Calculated properties

[hybrid DFT (HSE06)] Rh5Ge3(100) surface (space group Pbam), 8.1 Å thick: calculated band gap = 0.00 eV [experiment: bulk Rh5Ge3 (Pbam): band gap = 0 eV (a metal, no gap)]